[SevenNet-l3i5+D3(BJ) (machine-learned potential)] LiO2I [P42/ncm]: G_VRH = 20.57 GPa, isotropic Young's modulus in the Voigt–Reuss–Hill (VRH) scheme = 54.77 GPa, elastic stiffness c11 = 83.72 GPa, elastic stiffness c12 = 66.47 GPa, elastic stiffness c13 = 34.02 GPa, elastic stiffness c33 = 66.46 GPa
[SevenNet-0 (machine-learned potential)] Na3Mn2AsO6 [C2/m]: G_VRH = 45.98 GPa, isotropic Young's modulus in the Voigt–Reuss–Hill (VRH) scheme = 117.5 GPa, Poisson's ratio νH in the Hill approximation = 0.278, longitudinal sound speed in the polycrystalline material = 5.979 km/s, polycrystalline shear wave velocity = 3.315 km/s, Debye temperature from elastic constants = 486.1 K
[MACE-MPA-0 (machine-learned potential)] monoclinic MgAlSc₈Cd₂Zn₄ [#10]: G_VRH = 34.81 GPa, isotropic Young's modulus in the Voigt–Reuss–Hill (VRH) scheme = 87.83 GPa, Poisson's ratio νH in the Hill approximation = 0.262, longitudinal sound speed in the polycrystalline material = 4.840 km/s, polycrystalline shear wave velocity = 2.749 km/s, Debye temperature from elastic constants = 334.0 K
[PET-OMat-S (machine-learned potential)] orthorhombic Hf₂Ir₅Mn [#38]: G_VRH = 106.6 GPa, isotropic Young's modulus in the Voigt–Reuss–Hill (VRH) scheme = 275.7 GPa, Poisson's ratio νH in the Hill approximation = 0.293, longitudinal sound speed in the polycrystalline material = 4.462 km/s, polycrystalline shear wave velocity = 2.416 km/s, Debye temperature from elastic constants = 321.3 K
[GGA-PBEsol] chalcopyrite ZnGeAs₂, pressure: 0.5 GPa: G_VRH = 40.22 GPa, isotropic Young's modulus in the Voigt–Reuss–Hill (VRH) scheme = 101.4 GPa, elastic stiffness c11 = 107.2 GPa, elastic stiffness c12 = 52.54 GPa, elastic stiffness c13 = 52.64 GPa
[MACE-MPA-0 (machine-learned potential)] orthorhombic PtZn₇Ag [#42]: G_VRH = 25.38 GPa, isotropic Young's modulus in the Voigt–Reuss–Hill (VRH) scheme = 69.55 GPa, Poisson's ratio νH in the Hill approximation = 0.370, longitudinal sound speed in the polycrystalline material = 3.615 km/s, polycrystalline shear wave velocity = 1.642 km/s, Debye temperature from elastic constants = 224.0 K
[PET-OMat-S (machine-learned potential)] tetragonal La₂PdPtGa₄Al₈ [#139]: G_VRH = 42.16 GPa, isotropic Young's modulus in the Voigt–Reuss–Hill (VRH) scheme = 108.5 GPa, elastic stiffness c11 = 135.6 GPa, elastic stiffness c12 = 52.53 GPa, elastic stiffness c13 = 66.41 GPa, elastic stiffness c33 = 120.2 GPa
[r2SCAN meta-GGA] trigonal Cd₃Hg₃S₂Te₄ [#156]: G_VRH = 13.26 GPa, isotropic Young's modulus in the Voigt–Reuss–Hill (VRH) scheme = 36.14 GPa, elastic stiffness c11 = 61.68 GPa, elastic stiffness c12 = 37.39 GPa, elastic stiffness c13 = 30.64 GPa, elastic stiffness c33 = 76.12 GPa
[MACE-MPA-0 (machine-learned potential)] hexagonal YLiO₂ [#194]: G_VRH = 23.01 GPa, isotropic Young's modulus in the Voigt–Reuss–Hill (VRH) scheme = 63.73 GPa, elastic stiffness c11 = 168.0 GPa, elastic stiffness c12 = 50.94 GPa, elastic stiffness c13 = 44.82 GPa, elastic stiffness c33 = 218.2 GPa
[MEAM (force field)] tetragonal MnFe₆Co [#123]: G_VRH = 79.55 GPa, isotropic Young's modulus in the Voigt–Reuss–Hill (VRH) scheme = 207.8 GPa, elastic stiffness c11 = 320.9 GPa, elastic stiffness c12 = 67.32 GPa, elastic stiffness c13 = 146.9 GPa, elastic stiffness c33 = 244.0 GPa
[PET-MAD-S 1.6 (machine-learned potential)] tetragonal Ba₂Cd₂AsSbF₂ [#99]: G_VRH = 23.55 GPa, isotropic Young's modulus in the Voigt–Reuss–Hill (VRH) scheme = 59.94 GPa, elastic stiffness c11 = 94.90 GPa, elastic stiffness c12 = 17.31 GPa, elastic stiffness c13 = 32.32 GPa, elastic stiffness c33 = 51.41 GPa
[PET-MAD-S 1.6 (machine-learned potential)] rhombohedral ordered Sn₀.₅Ge₀.₅Sc₂S₄ [#160]: G_VRH = 18.35 GPa, isotropic Young's modulus in the Voigt–Reuss–Hill (VRH) scheme = 50.10 GPa, elastic stiffness c11 = 96.83 GPa, elastic stiffness c12 = 46.59 GPa, elastic stiffness c13 = 44.04 GPa, elastic stiffness c33 = 96.16 GPa
[PET-OMAD-S (machine-learned potential)] orthorhombic Ca₂Ag [#62]: G_VRH = 12.17 GPa, isotropic Young's modulus in the Voigt–Reuss–Hill (VRH) scheme = 31.43 GPa, total-energy difference E − E_I4/mcm = 26.78 meV per atom, Poisson's ratio νH in the Hill approximation = 0.291, longitudinal sound speed in the polycrystalline material = 3.558 km/s, polycrystalline shear wave velocity = 1.930 km/s
[PET-OMat-S (machine-learned potential)] BaCa2Ag2Ga2 [R-3m]: G_VRH = 14.03 GPa, isotropic Young's modulus in the Voigt–Reuss–Hill (VRH) scheme = 36.57 GPa, elastic stiffness c11 = 61.25 GPa, elastic stiffness c12 = 34.87 GPa, elastic stiffness c13 = 17.64 GPa, elastic stiffness c33 = 34.98 GPa
[PET-OMAD-S (machine-learned potential)] Mg3MoN3 [Cmcm]: G_VRH = 70.85 GPa, isotropic Young's modulus in the Voigt–Reuss–Hill (VRH) scheme = 178.2 GPa, Poisson's ratio νH in the Hill approximation = 0.258, longitudinal sound speed in the polycrystalline material = 7.177 km/s, polycrystalline shear wave velocity = 4.100 km/s, Debye temperature from elastic constants = 594.6 K
[PET-OMAD-S (machine-learned potential)] hexagonal RbLa₂TlSe₄ [#187]: G_VRH = 12.73 GPa, isotropic Young's modulus in the Voigt–Reuss–Hill (VRH) scheme = 33.87 GPa, elastic stiffness c11 = 45.69 GPa, elastic stiffness c12 = 29.94 GPa, elastic stiffness c13 = 23.93 GPa, elastic stiffness c33 = 52.45 GPa
[GGA-PBEsol] orthorhombic ordered EuS₀.₅Te₀.₅ [#26]: G_VRH = 21.10 GPa, isotropic Young's modulus in the Voigt–Reuss–Hill (VRH) scheme = 53.74 GPa, largest single-site spin moment (m_max) = 6.804 Bohr magnetons, Poisson's ratio νH in the Hill approximation = 0.274, longitudinal sound speed in the polycrystalline material = 3.272 km/s, polycrystalline shear wave velocity = 1.827 km/s
[PET-OMat-S (machine-learned potential)] Co5Al4Ge [P4/mmm]: G_VRH = 76.52 GPa, isotropic Young's modulus in the Voigt–Reuss–Hill (VRH) scheme = 199.6 GPa, elastic stiffness c11 = 228.1 GPa, elastic stiffness c12 = 143.7 GPa, elastic stiffness c13 = 138.0 GPa, elastic stiffness c33 = 231.3 GPa
[MACE-MPA-0 (machine-learned potential)] tetragonal PbCd₂SeTe₂ [#139]: G_VRH = 18.94 GPa, isotropic Young's modulus in the Voigt–Reuss–Hill (VRH) scheme = 49.53 GPa, elastic stiffness c11 = 68.93 GPa, elastic stiffness c12 = 34.55 GPa, elastic stiffness c13 = 26.84 GPa, elastic stiffness c33 = 71.43 GPa
[MACE-MPA-0 (machine-learned potential)] monoclinic Y₂Fe₂CGe₂ [#12]: G_VRH = 57.04 GPa, isotropic Young's modulus in the Voigt–Reuss–Hill (VRH) scheme = 144.9 GPa, Poisson's ratio νH in the Hill approximation = 0.270, longitudinal sound speed in the polycrystalline material = 5.263 km/s, polycrystalline shear wave velocity = 2.954 km/s, Debye temperature from elastic constants = 386.7 K
[MEAM (force field)] cubic Cr₃Fe [#223]: G_VRH = 92.86 GPa, isotropic Young's modulus in the Voigt–Reuss–Hill (VRH) scheme = 239.2 GPa, elastic stiffness c11 = 376.4 GPa, elastic stiffness c12 = 94.30 GPa, elastic stiffness c44 = 69.76 GPa, Poisson's ratio νH in the Hill approximation = 0.288
[PET-OMat-S (machine-learned potential)] orthorhombic K₂PdSe₂ [#36]: G_VRH = 10.66 GPa, isotropic Young's modulus in the Voigt–Reuss–Hill (VRH) scheme = 28.25 GPa, Poisson's ratio νH in the Hill approximation = 0.325, longitudinal sound speed in the polycrystalline material = 3.227 km/s, polycrystalline shear wave velocity = 1.643 km/s, Debye temperature from elastic constants = 178.8 K
[r2SCAN+rVV10] tetragonal MoOCl₄ [#79]: G_VRH = 10.76 GPa, isotropic Young's modulus in the Voigt–Reuss–Hill (VRH) scheme = 26.26 GPa, elastic stiffness c11 = 20.95 GPa, elastic stiffness c12 = 10.46 GPa, elastic stiffness c13 = 9.36 GPa
[MACE-MPA-0 (machine-learned potential)] rhombohedral Ti₂Ta₅ [#166]: G_VRH = 25.48 GPa, isotropic Young's modulus in the Voigt–Reuss–Hill (VRH) scheme = 72.48 GPa, elastic stiffness c11 = 195.8 GPa, elastic stiffness c12 = 137.9 GPa, elastic stiffness c13 = 129.5 GPa, elastic stiffness c33 = 212.9 GPa